{"compound": "bare Ru(0001) versus hydroxylated wurtzite ZnO(0001), with 5.6 bridging OH per nm²", "system": "initial uptake of bis(ethylcyclopentadienyl)ruthenium with no inhibitor, precursor at 10 Pa", "method": "transition-state theory on rev-vdW-DF2//r2SCAN+rVV10 (no better than guessing on published processes)", "remark": "this method missed its lab check on sticking probabilities; first steps on ideal surfaces, not a film's selectivity; the limits are for a further step that takes 1 s or no time; this approach missed its lab check on selectivity; uptake on Ru(0001) may be too high; uptake on ZnO may be too high", "lower limit of log10 of the uptake rate on Ru(0001) over that on ZnO (250 °C)": 12.6, "lower limit of log10 of the uptake rate on Ru(0001) over that on ZnO (350 °C)": 11.3, "upper limit of log10 of the uptake rate on Ru(0001) over that on ZnO (250 °C)": 13.9, "upper limit of log10 of the uptake rate on Ru(0001) over that on ZnO (350 °C)": 13.1}